Calculated properties

We ran PBEsol on Pa2GeAsTe2 [P42/mmc] and found that its mean atomic volume is 24.1 A^3/atom.
We ran r2SCAN+D4 on C5H10PN [P1] and found that its mean atomic volume is 10.5 A^3/atom.
When Li5Fe3Si2O10 [P1] is calculated with r2SCAN+U, the mean atomic volume is 8.6 A^3/atom.
We ran r²SCAN on YPb [Cmcm] and found that its mean atomic volume is 29.0 A^3/atom.
We ran r2SCAN+U on CoBr2 [I-42d] and found that its mean atomic volume is 30.7 A^3/atom.
When ordered SmMg1.5Cd0.5 [P4/mmm] is calculated with r²SCAN, the mean atomic volume is 26.4 A^3/atom.
When RhBiSb [P21/c] is calculated with r²SCAN, the mean atomic volume is 23.5 A^3/atom.
When MnSnO4 [P21/c] is calculated with r2SCAN+U, the mean atomic volume is 10.7 A^3/atom.
We ran r²SCAN on KTcAgH9 [P-6m2] and found that its mean atomic volume is 10.1 A^3/atom.
We ran r²SCAN on Au2In3Pb [Pn-3m] and found that its mean atomic volume is 25.1 A^3/atom.
When K2Cu2TiS4 [P42/mcm] is calculated with r2SCAN+rVV10, the mean atomic volume is 21.4 A^3/atom.
When HfWF3 [Pmmm] is calculated with r²SCAN, the mean atomic volume is 19.1 A^3/atom.